First-principles data

We ran DFT (r2SCAN) on C5 Ta4 Ti1 (space group R-3m) and found that its density is 12.64 g/cm³, its energy above competing phases is 21 meV/atom, its cohesive energy is 8.23 eV/atom and its states at Fermi level is 0.28 per eV per atom.